Calculated properties

PET-OMat-S (machine-learned potential) predicts that TaNbAl6 in C2/m has a cell volume per atom of 16.0 Å3/atom.
PBEsol predicts that NaAs in P2₁2₁2₁, orthorhombic (at 3 GPa) has a cell volume per atom of 21.7 Å3/atom.
SevenNet-0 (machine-learned potential) predicts that ordered Sn₀.₂₅Si₀.₇₅O₂ in Immm, orthorhombic has a cell volume per atom of 9.2 Å3/atom.
MACE-MPA-0 (machine-learned potential) gives TiKPI in R3m, rhombohedral a cell volume per atom of 27.5 Å3/atom.